Simulation summary

At the r2SCAN level, Cd₂Zn₃S₂Se₃ [Imm2] (+1.5% isotropic strain within the (001) plane) shows a lattice parameter along the a axis of 4.091 Å, a b lattice parameter of 4.109 Å, a unit cell dimension c of 28.43 Å, a crystallographic density Dx of 5.016 g/cm3, a mean distance to the closest neighbouring atom of 2.473 Å and a minimum first-shell coordination distance d_min of Se of 2.466 Å.